DFT results

We ran rev-vdW-DF2 on CN adsorbed on Al/Ir-terminated IrAl(110) (lateral cell area: 1.02 nm²) (remark: not checked against measurements) and found that its coverage-dependent average formation energy per adsorbate, θ = 7.8 nm⁻², relative to CH$_{4}$, NH$_{3}$ and H$_{2}$ in the gas phase is 2.37 eV and its coverage-dependent average formation energy per adsorbate, θ = 11.7 nm⁻², relative to CH$_{4}$, NH$_{3}$ and H$_{2}$ in the gas phase is 2.97 eV.